[GGA-PBEsol] UIrSi (space group Pnma), +1% biaxial strain in the (001) plane: longest U bond length in the first coordination shell = 3.414 Å, out-of-plane strain ε⊥ for the (001) orientation = -1.197 %